| formula | space group | case | functional | result | experiment |
|---|---|---|---|---|---|
| wurtzite BeO | P63mc | +0.8% biaxial strain in the (10-10) plane | PBEsol | unit-cell parameter c 4.413 Å; mass density 2.978 g/cm3; average nearest-neighbour interatomic distance 1.647 Å; minimum first-shell distance around Be 1.647 Å; maximum distance from Be to its first-shell neighbors 1.664 Å; strain perpendicular to the (10-10) plane -0.388 % | unstrained BeO (P63mc): density = 3.01 g/cm³ (theoretical density); unstrained BeO (wurtzite, P63mc): a = 2.7, c = 4.38 Å |
| ZrTiSi4 | Amm2, #38 | - | LDA | volume per atom 14.9 Å^3/atom | - |
| 8H-ZnS | - | under biaxial strain of -1.5% in the (0001) plane | PBEsol | cell length a 3.731 Å; unit-cell parameter c 25.02 Å; mass density 4.292 g/cm3; average nearest-neighbour interatomic distance 2.302 Å; minimum first-shell distance around S 2.302 Å; maximum distance from S to its first-shell neighbors 2.317 Å | unstrained ZnS (8H, P63mc): a = 3.82, c = 24.96 Å; unstrained ZnS (phase not stated): density = 4100 kg/m³ (Ag-activated scintillator) |
| ZrSi3O8 | Pm, #6 | - | PBE | average distance from the Si site to its 5 nearest neighbors 1.748 Å | - |